Computed values

compound; symmetry; case; theory; result
Na2RuSbO6; R-3; bands: r2scan; r2SCAN meta-GGA; "W (frontier d-orbital bandwidth) 2.39 eV; maximum hopping amplitude t_max of the frontier d bands 0.364 eV; dimensionality of the network of ions linked by large transfer integrals 2; variation in orbital energy among the frontier d orbitals 0.31 eV"
trigonal RuTiLaO6; P312, No. 149; bands: r2scan; r2SCAN meta-GGA; "W (frontier d-orbital bandwidth) 0.83 eV; maximum hopping amplitude t_max of the frontier d bands 0.090 eV; variation in orbital energy among the frontier d orbitals 0.04 eV"